WC run on MgInSnSb (P4mm), on the lattice of MgInSnBi (remark: doubtful) finished: density of states within about 0.2 eV of the Fermi energy = 0.412 states/eV per atom